First-principles data

With r2SCAN, we obtain for UAu2Al2 (P4/nmm) a volume of 19.9 Å^3/atom.

Calculations on Fr6I5Br (C2/m) with r2SCAN+rVV10 yield a volume of 58.0 Å^3/atom.

Calculations on tetragonal RuIr5Ga4 (#123) with r2SCAN yield a volume of 13.9 Å^3/atom.

With r2SCAN, we obtain for hexagonal ThCoGa (#189) a volume of 18.5 Å^3/atom.

Calculations on monoclinic Sr11Mg2Si10 (#12) with r2SCAN yield a volume of 28.1 Å^3/atom.

Calculations on monoclinic Pb5S2Br6 (#12) with r2SCAN+rVV10 yield a volume of 31.1 Å^3/atom.

With r2SCAN, we obtain for orthorhombic BaMg3 (#63) a volume of 32.6 Å^3/atom.

Calculations on rhombohedral SrRhCuIn (#160) with r2SCAN yield a volume of 23.5 Å^3/atom.

Calculations on monoclinic CsRbSiTeS2 (#12) with r2SCAN+rVV10 yield a volume of 34.3 Å^3/atom.

Calculations on triclinic Mn2V3Sb(PO4)6 (#1) with r2SCAN+U yield a volume of 12.5 Å^3/atom.

Calculations on triclinic CdBiSb (#1) with r2SCAN+rVV10 yield a volume of 27.8 Å^3/atom.

With r2SCAN+rVV10, we obtain for triclinic NaCu2TeCl8 (#2) a volume of 24.4 Å^3/atom.

Calculations on monoclinic MgUF5 (#15) with r2SCAN+U yield a volume of 15.8 Å^3/atom.

Calculations on Ca2AuSn3 (Fmmm) with r2SCAN yield a volume of 28.0 Å^3/atom.

Calculations on monoclinic AgV2S4 (#12) with r2SCAN yield a volume of 18.2 Å^3/atom.

With r2SCAN, we obtain for NaCoNp2S4 (Cmcm) a volume of 23.1 Å^3/atom.